First-principles data

1. VO(100) (P4/nmm, tetragonal), 12.6 Å slab: PBEsol DOS within ~0.2 eV of E_F 0.639 states/eV per atom
2. FeCaPN(100) (P4/nmm, tetragonal), 3.6 Å slab: HSE06 DOS within ~0.2 eV of E_F 0.152 states/eV per atom, spin polarization near the Fermi level 99.67 %, largest single-site spin moment (m_max) 2.527 μB
3. Pd5Ag3 (Fmmm): r²SCAN+SOC DOS within ~0.2 eV of E_F 0.674 states/eV per atom
4. La2AuGe (P4/mmm), (110) surface, 7.7 Å film: PBEsol DOS within ~0.2 eV of E_F 0.892 states/eV per atom
5. PtSmSi (I4_1md, tetragonal): PBEsol DOS within ~0.2 eV of E_F 3.609 states/eV per atom, spin polarization near the Fermi level 85.47 %, largest single-site spin moment (m_max) 5.506 μB
6. Mo2WNb3, (001)-oriented film, ~14 Å thick ({110} of the parent cubic lattice): PBEsol DOS within ~0.2 eV of E_F 0.850 states/eV per atom
7. Mo4W2Nb3(10-10) (P-3m1, trigonal), 11.7 Å slab: r2SCAN (remark: doubtful) DOS within ~0.2 eV of E_F 0.684 states/eV per atom
8. SnPd2Sc2(100) (P4/mbm, tetragonal), 11.2 Å slab: MS1 DOS within ~0.2 eV of E_F 0.497 states/eV per atom
9. Ba3Ag5, (110) film, about 9 Å thick, with Sr for the outermost Ba: AM05 DOS within ~0.2 eV of E_F 0.486 states/eV per atom
10. NbHfCN(11-20) (P3m1, trigonal), 4.7 Å slab: r2SCAN DOS within ~0.2 eV of E_F 0.691 states/eV per atom
11. Ti3PN (Cmcm, orthorhombic): BEEF-vdW DOS within ~0.2 eV of E_F 0.451 states/eV per atom
12. Cu2Ti(10-10) (P6_3/mmc, hexagonal), 4.2 Å slab: HSE12 DOS within ~0.2 eV of E_F 0.353 states/eV per atom, spin polarization near the Fermi level -12.34 %, largest single-site spin moment (m_max) 1.093 μB